Calculated properties

With revTPSS, we obtain for In3P2As (No. 25) a calculated width of the largest electronic gap close to E_F of 0.350 eV and a calculated E_gap (HOMO-LUMO) of 0.350 eV.

Calculations on Al3P2As (No. 156) with hybrid DFT (HSE06) yield a calculated width of the largest electronic gap close to E_F of 2.079 eV and a calculated E_gap (HOMO-LUMO) of 2.079 eV.

Calculations on a neutral S vacancy defect (site 2 of 2) in Zn3S2Se (No. 4) (cell size N_atoms = 24) with revTPSS yield a calculated width of the largest electronic gap close to E_F of 1.920 eV and a calculated E_gap (HOMO-LUMO) of 1.920 eV.

Calculations on a neutral Te-on-Se antisite (next to 1 Bi and 2 Sb) in Bi2Sb2Se3Te3 (P1) (30-atom cell) with hybrid DFT (HSE06) yield a calculated width of the largest electronic gap close to E_F of 0.389 eV and a calculated E_gap (HOMO-LUMO) of 0.389 eV.

With DFT (r2SCAN), we obtain for a neutral Zr vacancy in tetragonal ZrOS (P4/nmm) (24-atom cell) a calculated width of the largest electronic gap close to E_F of 1.851 eV and a calculated E_gap (HOMO-LUMO) of 0.000 eV.

Calculations on neutral In on the Al site (site 3 of 3) in Al3Ga2InAs2P4 (No. 1) (cell size N_atoms = 36) with hybrid DFT (HSE06) yield a calculated width of the largest electronic gap close to E_F of 2.042 eV and a calculated E_gap (HOMO-LUMO) of 2.042 eV.

Calculations on a neutral N vacancy defect (site 4 of 7) in AlIn2Sc4N7 (No. 160) (cell size N_atoms = 42) with DFT-PBE yield a calculated width of the largest electronic gap close to E_F of 0.344 eV and a calculated E_gap (HOMO-LUMO) of 0.000 eV.

With DFT (r2SCAN), we obtain for In3Ga2AlN6 (P3m1) a calculated width of the largest electronic gap close to E_F of 0.639 eV and a calculated E_gap (HOMO-LUMO) of 0.639 eV.

With DFT (LDA), we obtain for a Sn dopant on a Ta site in NbTaLi2O6 (No. 146) (substitution level 1/4) a calculated width of the largest electronic gap close to E_F of 3.419 eV and a calculated E_gap (HOMO-LUMO) of 0.000 eV.

Calculations on Cd2SSe (No. 31) with HSE03 yield a calculated width of the largest electronic gap close to E_F of 1.724 eV and a calculated E_gap (HOMO-LUMO) of 1.724 eV.

With optB86b-vdW, we obtain for a neutral Na vacancy defect (6-fold site) in AlNa3P2 (No. 15) (cell size N_atoms = 24) a calculated width of the largest electronic gap close to E_F of 1.557 eV and a calculated E_gap (HOMO-LUMO) of 0.000 eV.

Calculations on Sb substituting for Pb (next to 5 S and 1 Te) in Pb7S5Te2 (P-1) (1 in 14) with WC yield a calculated width of the largest electronic gap close to E_F of 0.298 eV and a calculated E_gap (HOMO-LUMO) of 0.000 eV.

With DFT (LDA), we obtain for the neutral N self-interstitial in Ge2SiN4 (No. 9) (cell size N_atoms = 28) a calculated width of the largest electronic gap close to E_F of 0.660 eV and a calculated E_gap (HOMO-LUMO) of 0.095 eV.

With DFT (r2SCAN), we obtain for a Cl dopant on a S site (next to 4 Cd) in ZnCd5S3Se3 (No. 156) (substitution level 1/9) a calculated width of the largest electronic gap close to E_F of 0.961 eV and a calculated E_gap (HOMO-LUMO) of 0.000 eV.

With DFT (r2SCAN), we obtain for Ti2GeSiO8 (No. 5) a calculated width of the largest electronic gap close to E_F of 4.577 eV and a calculated E_gap (HOMO-LUMO) of 4.577 eV.

With RPBE, we obtain for Ti2ZrHfO8 (No. 25) a calculated width of the largest electronic gap close to E_F of 2.143 eV and a calculated E_gap (HOMO-LUMO) of 2.143 eV.